DFT results

Formula & System & Method & Voronoi spin population of the atom [electrons] \\
\hline
baddeleyite-type hafnium dioxide & tungsten–tin complex (W_Hf–Sn_Hf), charge -2, spin 1, about C1 symmetry, nucleus: Sn with 4 O at 2.16 to 2.47 Å, part of the defect, 3.25 Å from the atom with the most spin & DD-PBE0 on HSE06 geometries & 0.003 \\